{"formula": "cubic Al₂Cu", "sg": "Fm-3m, cubic", "case": "at p = 20 GPa", "xc": "PW91", "density of states within about 0.2 eV of the Fermi level [states/eV per atom]": 0.261, "mean Fermi velocity [10⁵ m/s]": 11.64}
{"formula": "orthorhombic BiCa₂NbO₆", "sg": "Pmm2, orthorhombic", "xc": "rVV10", "density [g/cm³]": 4.716, "mean distance to the nearest neighbour [Å]": 2.068, "lattice constant a [Å]": 3.932, "lattice constant b [Å]": 7.841, "lattice constant c [Å]": 5.459, "mean distance from the Ca site to its 6 nearest neighbours [Å]": 2.516}
{"formula": "tetragonal AgAs₂", "sg": "I4/mmm, tetragonal", "xc": "DFT (PBE)", "density [g/cm³]": 6.671, "mean distance to the nearest neighbour [Å]": 2.827, "lattice constant a [Å]": 4.013, "lattice constant c [Å]": 7.966, "shortest distance from Ag to another atom [Å]": 2.827}
{"formula": "orthorhombic CoPW", "sg": "Pnma, orthorhombic", "case": "at p = 6 GPa", "xc": "DFT-LDA", "volume [Å³ per atom]": 11.5}